Calculated properties

Compound, Symmetry, System, Method, Calculated band gap Eg [eV]
ordered RhIn0.2Al0.8, "P4/mmm, #123", -, HSE12s, 0.0
TiRuAl2 intermetallic, "F-43m, #216", "biaxial ε∥ = +1.5%, (111) plane", DFT-HSE06, 0.7